LaLi<sub>3</sub>Al<sub>2</sub> (P6/mmm) / PET-MAD-S 1.6 (machine-learned potential) (remark: without LO-TO splitting) / highest Γ-point phonon frequency 449 cm-1
ordered La<sub>2</sub>PtPdAs<sub>1.5</sub>P<sub>0.5</sub> (C2) / SevenNet-l3i5 (machine-learned potential) / atomic volume 22 Å³ per atom
K<sub>3</sub>TeO<sub>3</sub>F<sub>3</sub> (R3) / r2SCAN+D3(BJ) / m<sub>e</sub>* 0.77 m_0
NbS2 (R-3m), +1.2% biaxial strain in the (0001) plane / rev-vdW-DF2 / calculated bandgap energy 0.0 eV; vs experimental value: unstrained NbS2 (phase not stated): band gap 0 eV (a metal, no gap)
La<sub>2</sub>Co<sub>2</sub>PbGe<sub>3</sub>Si<sub>2</sub> (Ima2) / vdW-DF-cx (remark: doubtful: it includes the strain energy of another functional's geometry) / E<sub>f</sub> -0.6 eV atom⁻¹
CrV<sub>2</sub>MoN<sub>4</sub> (P-3m1), P-3m1 order with 9% unlike pairs / SevenNet-l3i5 (machine-learned potential) / isotropic aggregate V<sub>S</sub> 4.215 km s⁻¹ / Θ<sub>D</sub> (elastic) 673.6 K
Re3Ge (Pm-3n) / rev-vdW-DF2 / calculated bandgap energy 0.0 eV
Be<sub>2</sub>Si<sub>2</sub>BiAs<sub>3</sub> (C2) / TPSS / E<sub>f</sub> 0.0 eV atom⁻¹
NiMo<sub>2</sub>Si<sub>2</sub> (C2/m), +2% uniaxial strain along [001], other dimensions held / PET-OMat-S (machine-learned potential) / E(ε) − E(0) 4.601 meV/atom / longitudinal stress in uniaxial tension (+) or compression (−) 5.451 GPa
YGaN<sub>2</sub> (P3m1), at 3 GPa / PET-OMat-S (machine-learned potential) / atomic volume 15 Å³ per atom
Ag2TlNbO4 (I-42m) / GGA-PBEsol / atomic volume 16 Å³ per atom
Rh<sub>7</sub>Ge (Pmm2) / MACE-MPA-0 (machine-learned potential) / G<sub>VRH</sub> 83.23 GPa / modulus of elasticity (Hill average) 225.5 GPa / Poisson's ratio (Voigt–Reuss–Hill average) 0.355 / longitudinal sound velocity v<sub>l</sub> (polycrystalline) 5.631 km s⁻¹ / isotropic aggregate V<sub>S</sub> 2.673 km s⁻¹ / Θ<sub>D</sub> (elastic) 370.3 K